Task: estimate the ωB97X-D3(BJ) result for gaseous Sn(CH3)3F.
Answer: permanent dipole moment 3.30 D

Q: What does ωB97X-D3(BJ) give for gaseous WHCp2F?
A: The permanent dipole moment is 3.41 D.

Q: What does ωB97X-D3(BJ) give for gaseous Mo(CH3)Br3?
A: The permanent dipole moment is 1.65 D.

Task: estimate the PBE0-D3(BJ) result for gaseous SiF4(thf) (thf: tetrahydrofuran).
Answer: total dipole moment 5.79 D

Q: What does ωB97X-D3(BJ) give for gaseous RhH(hfac)(CH3)(CO) (hfac: hexafluoroacetylacetonate) (remark: a species has a lower, rearranged form)?
A: The permanent dipole moment is 1.79 D.

Task: estimate the ωB97X-D3(BJ) result for gaseous Y(HCOO)Cp2.
Answer: permanent dipole moment 0.61 D

Task: estimate the ωB97X-D3(BJ) result for gaseous TiCl2F2.
Answer: permanent dipole moment 0.16 D

Q: What does ωB97M-V without VV10//ωB97X-D3(BJ) give for gaseous Cr(C6H6)(CO)3 (name: (benzene)tricarbonylchromium)?
A: The total dipole moment is 4.91 D.